DFT results

non-crystalline InGaZnO4, O atom (bonded to 2 In and 2 Zn; 3.82 Å from the defect) at an O vacancy holding one H (charge -1; as H on metal; the missing O was bonded to 1 In, 1 Ga and 2 Zn; nearest metals Ga at 2.0 Å, In at 2.1 Å, Zn at 2.3 Å, Zn at 2.4 Å and In at 3.6 Å)
functional: HSE06 on r2SCAN geometries
remark: such values missed their lab check; a learned potential made the glass; it may ionize in a larger cell; metals trap two of the electrons, and in HSE06 such forms are almost never as stable as charge +1
¹⁷O quadrupolar coupling constant C_Q: 2.06 MHz

two H sitting in one O vacancy of amorphous In-Ga oxide having In:Ga = 1:1, mean value over the sites
functional: DD-PBE0
remark: a learned potential made the glass; not checked against measurements
trap depth E_c − E_t (0/2+): -0.05 eV
+2/0 defect level depth below the conduction band edge (positive = below E_C), after any hop to a lower-energy site in each charge state: -0.03 eV

single substitutional Nb impurity in the surface plane of Mo(110)
functional: RPBE on rescaled rev-vdW-DF2 geometries
remark: the same calculation in rev-vdW-DF2 missed its lab check on pure metals
substitutional energy of Nb at the Mo site (μ_Nb and μ_Mo from the pure solids): -0.51 eV
solute segregation energy (zero at the corresponding site 4.4 Å deep, negative where this site is more stable): -0.12 eV

Ca/Hf co-substituted wurtzite Al0.75Sc0.25N with cation-site fractions of 2.08% Ca and 2.08% Hf, σ = 0, monodomain, single SQS configuration, Al34Sc12HfCaN48
functional: LDA
remark: the same calculation in r2SCAN+rVV10 missed its lab check
piezoelectric tensor component d33: 20.4 pm/V
piezoelectric tensor component d31: -7.6 pm/V
piezoelectric tensor component d15: -3.2 pm/V
d33,f of a substrate-clamped film along the c axis: 11.13 pm/V